Calculated properties

formula  symmetry  case  theory  remark  net magnetic moment [μB per atom]  experimental value
Cr$_{4}$PdAlS$_{8}$  F$\bar{4}$3m, no. 216  up-up-down-down spin configuration  DFT-LDA  -  0.00  -
LaCoZn$_{3}$  Pm$\bar{3}$m, no. 221  at 10 GPa  mTASK  -  0.25  -
Rh$_{3}$MnAs$_{4}$  Pm, no. 6  -  DFT (PBEsol)  -  0.09  -
Ba$_{2}$SrFe$_{3}$O$_{9}$  P$\bar{3}$m1, no. 164  sheared by +2.25% between the [11$\bar{2}$0] and [1$\bar{1}$00] axes  TM  -  0.72  -
FeNi$_{2}$Ga  I4/mmm, no. 139  lattice parameters set to FePt$_{2}$Ga values  r2SCAN meta-GGA  -  1.14  unstrained FeNi2Ga (orthorhombic martensite): saturation moment per atom = 0.792 μB (5 K)
TiWAl10  P312  -  DFT (PBEsol)  -  0.04  -
ZnMn$_{2}$TiO$_{6}$  R3, no. 146  +1.5% (0001) biaxial strain, out-of-plane dimension fixed  r2SCAN+rVV10  -  0.20  -
CoNiFeCu  Pmm2, no. 25  ε$_{biax}$ = +3% in the (001) plane  DFT (PBEsol)  -  1.19  -
MnIrPt$_{6}$  I4/mmm, no. 139  -  DFT-LDA  -  0.00  -
LiMnAu$_{2}$  Fm$\bar{3}$m, no. 225  up-up-down-down spin configuration  DFT (PBEsol)  -  0.00  -
Sc$_{3}$Co$_{2}$Al$_{4}$  P$\bar{6}$, no. 174  ferromagnetic configuration  DFT-LDA  -  0.04  -
TiNbCo$_{4}$  P4$_{1}$22, no. 91  -  optPBE-vdW  -  0.24  -
Mn$_{4}$Fe$_{2}$PbGa  P$\bar{4}$m2, no. 115  -  r2SCAN meta-GGA  not the ground state  2.14  -
rock-salt vanadium(III) nitride  -  lattice parameters set to TiN values  r2SCAN meta-GGA  -  0.75  -
MnPd2PtNi4  P4/mmm  -  DFT-LDA  -  0.66  -
HfFe$_{2}$Pd$_{9}$  P4/mmm, no. 123  ε$_{biax}$ = -1% in the (110) plane  mTASK  -  0.77  -
VFeCoGa  P4$_{2}$/mmc, no. 131  -  r2SCAN meta-GGA  -  0.25  -
MgNi2O3  C2/m  -  r2SCAN meta-GGA  doubtful: two programs disagree under PBEsol  0.67  -
Sr$_{2}$CaCoS$_{6}$  P2$_{1}$/c, no. 14  -  r2SCAN+rVV10  -  0.10  -
Fe$_{3}$Ge  Pm$\bar{3}$m, no. 221  ε_[001] = +2%, uniaxial  HSE06 hybrid DFT  -  2.07  unstrained Fe3Ge (cubic, Pm-3m): saturation moment per atom = 1.65 μB
Ba$_{4}$ZrTaRu$_{2}$O$_{12}$  R$\bar{3}$m, no. 166  ε$_{biax}$ = +1% in the (0001) plane  r2SCAN+D3(BJ)  -  0.15  -
Fe4MnAl2  R-3m  at 2 GPa  MS-B86bl  -  1.61  -
HfMnAu6  C2/m  -  DFT-LDA  -  0.54  -
VPtAl  P6$_{3}$/mmc, no. 194  -  AM05+SOC  -  0.12  -